* amorphous Si₀.₅₅Mg₀.₂₅B₀.₂O₀.₅₈N₀.₇₁: r2SCAN (remark: a learned potential made the glass) DC dielectric constant 7.48
* amorphous SnO₂–MgO–In₂O₃–Ga₂O₃ (45.4 mol% SnO₂, 31.9 mol% MgO, 14.1 mol% In₂O₃, 8.6 mol% Ga₂O₃): r2SCAN (remark: a learned potential made the glass) DC dielectric constant 13.5